crystal & space group & case & method & remark & result \\
\hline
gas-phase conversion of Ru(trimethylenemethane)(CO)2 to Ru(NH2)2(trimethylenemethane)(CO)2 by oxidative addition of N2H4 & - & tmm: trimethylenemethane & ωB97X-D3(BJ) & a species has a lower, rearranged form; the path may end in a higher isomer of the product & interatomic distance across the former N–N bond in the product 3.85 angstrom \\
F-terminated amorphous HfO2 (6.7 F nm⁻²) & - & C atom (bonded to 3 H and C; one of 2 alike) of intact adsorbed ZnEt2, areal coverage of 0.84 per square nanometer & r2SCAN ΔSCF on r2SCAN+rVV10 geometries & its lab check passed, but had no case like this; one small patch, and a learned potential made the glass; the surface is metastable, as it has a lower form; a bond of the surface opens & BE(C 1s) relative to E_vac of the surface prior to adsorption (single-line experimental calibration) 289.95 eV \\
(111) surface of CoSi2, terminated by a Si-Co-Si trilayer and initially bare, after adsorbing 12.8 S per square nanometre & - & simulation cell with a 1.10 nm² cross-section parallel to the surface & r2SCAN+rVV10 & a rebuilt layer, which a real surface needn't reach & E_vac − EF 5.54 eV; Φ(modified) − Φ(unmodified) 0.21 eV \\
monoclinic zirconium oxide & P21/c & Hf_Zr-Al_Zr associate, charge 0, spin 1/2, about C1 symmetry, nucleus: O with 3 Zr at 2.05 to 2.20 Å, 2.76 Å from the atom with the most spin & r2SCAN on HSE06 geometries & a lower, rearranged state exists & spin density integrated over the atom's Voronoi cell 0.051 electrons \\
reaction AlI* → Al* + I* on Al-terminated Al3Ta(110) precovered with 17.2 Al per nm² & - & 1.4 nm² of surface per periodic cell & harmonic transition-state theory on RPBE//rev-vdW-DF2 & the surface itself rearranges & log10 kf(200 °C) in s⁻¹ 6.2; log10 kf(300 °C) in s⁻¹ 7.4; log10 kf(400 °C) in s⁻¹ 8.2; log10 of the reverse rate constant in s⁻¹ at 300 °C, per site at unit coverages 9.9; log10 of the fraction of gas-phase collisions with the surface that lead to reaction at 300 °C 0.0 \\
pristine Ru(0001) slab & - & band of the C-O stretch of O bonded to C and Ru (the higher in wavenumber of 2 such; one mode per cell) at the reacting site after the step W(CO)6 → W(CO)5* + CO*, cell covering 1.0 square nanometres & DFT (PBEsol) & the product may have lower forms & mean bond length ⟨r⟩ of the stretching bonds 1.236 angstrom \\
amorphous InGaZnO4 & - & nearest metal to an H on metal at an O vacancy holding one H (charge -1; with two electrons trapped on metals) & HSE06 ΔSCF on r2SCAN geometries & not checked against measurements; a learned potential made the glass; some sites may ionize in a larger cell; some sites include a lasting rearrangement of the glass; most sites are probably less stable than at charge +1 & site-to-site variation (1σ) in the Zn 2p core-level shift across the 24 sites where the atom in question is Zn 0.25 eV \\
amorphous indium-gallium oxide (1:1 In:Ga) & - & Ga atom (bonded to 5 O; 2.69 Å from the defect) at interstitial H (charge +1; as a hydroxyl; nearest metals In at 2.5 Å, Ga at 2.7 Å, In at 2.7 Å, In at 2.8 Å and Ga at 2.9 Å) & HSE06 on r2SCAN geometries & such values missed their lab check; a learned potential made the glass & ⁷¹Ga quadrupolar coupling constant C_Q 25.5 MHz \\
corundum (aluminium oxide) & - & Va_Al-Hf_Al associate, charge 0, spin 1, about C1 symmetry, nucleus: O with 4 Al at 1.85 to 2.10 Å, 5.55 Å from the atom with the most spin & DD-PBE0 on HSE06 geometries & - & isotropic ¹⁷O HFCC -19.1 MHz; ¹⁷O anisotropic HFCC A_aniso (A∥ = A_iso + 2A_aniso) -11.3 MHz; electric quadrupole interaction constant eQV_zz/h of O-17 3.38 MHz; spin density integrated over the atom's Voronoi cell 0.127 electrons \\
the aqueous cleavage of the Ge-Si bond of GeH2(SiH3)-SiH3 (a cluster model of SiGe) by HF & - & 1 further explicit water, etchant at 1 mol/L, direct path with no adduct & B3LYP-D4/C-PCM & this method missed its lab check; a lower path may exist; ωB97M-V's barriers for Ge and SiGe are far above those from measured etch rates & rise in G at 25 °C evaluated between the same two points as the ωB97M-V barrier 254.7 kJ/mol \\
amorphous In2O3 & - & In atom (bonded to 6 O; 3.95 Å from the defect) at an O vacancy with one H 3.3 Å away (charge -1; as H on metal; the missing O was bonded to 3 In; the metals nearest to the vacant site are In at 1.4 Å, In at 1.9 Å, In at 2.3 Å, In at 3.1 Å and In at 3.8 Å) & DFT (r2SCAN) & such values missed their lab check, which had only other elements; a learned potential made the glass; metals trap two of the electrons, and in HSE06 such forms are almost never as stable as charge +1 & C_Q(¹¹⁵In) 22 MHz; EFG asymmetry parameter η 0.41 \\
SiO2(101) (α-cristobalite, 4.9 single silanols/nm²) & - & band of the Si-O stretch of O bonded to Al and Si (mixed with the bend of OH bonded to Al and Si; one mode per cell) at the reacting site after the step O-SiMe3* + AlMe2(OiPr) → O-AlMe(OiPr)* + SiMe4 (earlier: SiMe3(NMe2) binds at O-H and loses NMe2 as HNMe2), cell covering 1.6 square nanometres & r2SCAN+rVV10 & the product may have lower forms & mean bond length ⟨r⟩ of the stretching bonds 1.587 angstrom; Cartesian spring constant between the bonded atoms along the internuclear axis 32.2 eV/Å²; portion of the band attributable to the stated motion 42 % \\
perovskite SrHfO3 with 1 C for Hf in 8 formula units & - & stress-free, space group P1, pseudocubic axes a ≤ b ≤ c & PBEsol on r2SCAN+rVV10 geometries & this method missed its lab check & optical dielectric constant along the a axis 4.18; optical dielectric constant along the b axis 4.19; clamped-ion dielectric constant in the c direction 4.23 \\
amorphous Ga-Zn oxide (Ga:Zn = 5:1) & - & O atom (bonded to 3 Ga; 3.88 Å from the defect) at an O vacancy holding one H (charge +1; as H on metal; the missing O was bonded to 2 Ga and 1 Zn; nearest metals Ga at 1.8 Å, Ga at 2.2 Å, Zn at 2.4 Å, Ga at 2.9 Å and Ga at 3.1 Å) & LAK on r2SCAN geometries & such values missed their lab check; a learned potential made the glass & C_Q (e²qQ/h) of ¹⁷O 5.66 MHz \\
single Mg adatom at an A step (with a square microfacet) of Al(111) & - & - & RPBE & the same calculation in r2SCAN+rVV10 missed its lab check on barriers & activation energy for adatom hopping on the upper terrace 0.016 eV; barrier to adatom hopping along the ascending step edge, on the lower terrace side 0.195 eV; energy barrier for an adatom at the upper step edge to hop down to the lower terrace 0.174 eV; Schwoebel barrier for hopping over the step edge (descent saddle less terrace saddle) 0.118 eV; step-edge exchange barrier for downward transport, referenced to the adatom at the upper edge 0.097 eV; excess energy of the exchange-descent transition state over the terrace-diffusion transition state 0.041 eV \\
β-Si3N4(0001) with 6.0 NH2 and 6.0 NH per nm² & - & band of the bend of CH bonded to two C (the 9th highest in wavenumber of 9 such; one mode per cell) at the reacting site after the step N-H* + SiPh(OMe)3 → N-SiPh(OMe)2* + MeOH, 1.5 nm² cell & r2SCAN+rVV10 & not checked against measurements; the product may have lower forms & out-of-plane IR intensity per cell 24 km/mol \\
interstitial O near the interface of SiO2 with the ±c faces of 4H-SiC & - & 0.4 Å into the amorphous SiO2 from interface 2, the C face, (000-1), of 4H-SiC against SiO2, bonded to 1 C + 1 Si at charge +1, bonded to 3 Si at charge -2 & hybrid DFT (HSE06) & one site in one model; shallow levels aren't counted & charge state of lowest formation energy for EF from Ev to Ec of 4H-SiC 0.00 e \\
the gas-phase ligand exchange SiCl(CH3)3 + GeH4 → SiHCl(CH3)2 + GeH3CH3 & - & - & ωB97X-D3(BJ) & - & entropy of reaction at 298 K and 1 bar 25.0 J/(mol K); ΔZPE of reaction 3.7 kJ/mol \\
polar Pca2_1 Hf0.5Zr0.5O2(001) slab between the O faces of two RuO2(100) electrodes shorted together & - & 8 cation planes thick, ordered alloy, rutile RuO2 strained to fit the film, abrupt single-domain model, polarization counted from cubic fluorite, with 1/2 O added for each outermost cation at its top interface, polarized away from the top interface, planes counted from the interface that the polarization points away from & r2SCAN+rVV10 & not checked against measurements; the film became distorted at an interface & mean Bader charge per cation in cation plane 1 2.65 e; mean Bader charge per cation in cation plane 2 2.68 e; mean Bader charge per cation in cation plane 3 2.67 e; mean Bader charge per cation in cation plane 4 2.67 e; mean Bader charge per cation in cation plane 5 2.67 e; mean Bader charge per cation in cation plane 6 2.67 e \\
titanium carbosilicide & P63/mmc & Os_i migration & optB86b-vdW on r2SCAN geometries & not checked against measurements & barrier to migration parallel to the (001) plane 1.14 eV; upper bound on the 3D migration barrier 8.72 eV; formation energy of the highest transition state for Os migration, referenced to bulk Os 2.42 eV \\
4H-carborundum & - & Ge_Si-As_Si associate, 4H polytype, charge +1, on the Si site with 4 C at 1.88 to 1.89 Å and the Si site with 4 C at 1.89 to 1.90 Å, atom: C with 2 Si at 1.89 Å, 1 As at 1.91 Å and 1 Ge at 1.98 Å, 1.9 Å from the defect & PBEsol ΔSCF on r2SCAN geometries & such values missed their lab check & C 1s core-level shift relative to the same site in the perfect crystal 1.10 eV; C 1s core-level binding energy shift relative to the average over C sites in the perfect crystal 1.07 eV \\
diffusion of the pair of substitutional Zn and a vacancy on Si sites along the (110) twin boundary in MnP-type NiSi & - & - & DFT (PBEsol) & not checked against measurements & energy change on moving the defect from bulk NiSi to the boundary (negative if energetically favourable) -0.97 eV \\
O2* → 2 O* over MeCp-covered Ir(211) at a MeCp density of 1.6 nm⁻² & - & 1.82 nm² of surface per periodic cell & r2SCAN+rVV10//rev-vdW-DF2 & not checked against measurements; an adsorbed state may be short-lived & reaction energy for separately adsorbed reactants and products -2.82 eV \\
AlOs & Pm-3m & I_i migration, lowest-energy state has I occupying an Al site with that Al displaced, I2 partial pressure 1 bar, assuming dilute solution and no compound & r2SCAN+rVV10 + harmonic transition-state theory on rescaled r2SCAN geometries and vibrations & not checked against measurements; the lowest interstitial has a host atom off its site, which may take a high barrier to reach; the small cell strains the interstitial, raising its energy; the small cell strains the saddle, raising its energy; one saddle of the network is mostly a move of host atoms, with an assumed prefactor; reaching this path from the most stable site may cost more & log₁₀ of the permeability Φ (atoms m⁻¹ s⁻¹) at 100 °C -137.9; log₁₀ of the permeability Φ (atoms m⁻¹ s⁻¹) at 400 °C -68.9; log₁₀ of the permeability Φ (atoms m⁻¹ s⁻¹) at 800 °C -36.9 \\